DFT results

rev-vdW-DF2 gives the reaction SiH3CH3* → CH3* + SiH3* on Si-terminated CoSi2(111) precovered with 4.0 (Cp) per nm² (1.49 nm² cell) (remark: the layer has a lower arrangement that the search missed; the barrier may be too high, as the path starts above the reactants' lowest state; a structure isn't fully relaxed; the barrier may be too low, as DFT didn't follow the whole path) a C-Si distance in the transition state (breaking bond) of 2.82 Å, a magnitude of the transition state's imaginary frequency (rigid slab) of 152 cm-1, a net Bader charge on the adsorbate in the transition state of -0.48 e and a zero-point correction to the forward barrier of -0.12 eV.